DFT results

We ran DD-PBE0 on HSE06 geometries on the Mg<sub>Si</sub>–Va<sub>O</sub> complex in quartz (silicon dioxide) [No. 154] (charge +1, spin 1/2, about C1 symmetry, nucleus: Si with 4 O at 1.58 to 1.81 Å, part of the defect, 5.81 Å from the atom with the most spin) (remark: HSE06, which gave the structure, may spread the hole too far; the isotropic part lacks core polarization) and found that its isotropic ²⁹Si hyperfine coupling a is -0.02 MHz and its axial ²⁹Si hyperfine coupling b (A∥ = a + 2b) is -0.07 MHz.
When a Mg<sub>Si</sub> center in diamond cubic elemental silicon [No. 227] (charge 0, spin 1, about C3v symmetry, nucleus: Si with 4 Si at 2.34 to 2.36 Å, 5.78 Å from the atom with the most spin, mean of 3 alike) is calculated with DD-PBE0 on HSE06 geometries (remark: the isotropic part lacks core polarization), the isotropic ²⁹Si hyperfine coupling a is -1.75 MHz and the axial ²⁹Si hyperfine coupling b (A∥ = a + 2b) is -0.60 MHz.
We ran HSE on As on Si's site next to O on C's site in 4H-SiC [P63mc] (4H polytype, charge +2, spin 1/2, on the hexagonal site of C and the quasi-cubic site of Si, about Cs symmetry, nucleus: Si with 4 C at 1.86 to 1.89 Å, 2.97 Å from the atom with the most spin, mean of 2 alike) (remark: the isotropic part lacks core polarization) and found that its isotropic ²⁹Si hyperfine coupling a is -29.9 MHz and its axial ²⁹Si hyperfine coupling b (A∥ = a + 2b) is -3.29 MHz.
When the C<sub>N</sub>–C<sub>Si</sub> complex in β-trisilicon tetranitride (charge +2, spin 1/2, on the N site with 3 Si at a mean 1.73 Å, about Cs symmetry, nucleus: Si with 3 N at 1.73 to 1.77 Å and 1 C at 1.95 Å, 1.95 Å from the atom with the most spin) is calculated with r²SCAN on HSE06 geometries (remark: the isotropic part lacks core polarization), the isotropic ²⁹Si hyperfine coupling a is 53.6 MHz and the axial ²⁹Si hyperfine coupling b (A∥ = a + 2b) is 2.72 MHz.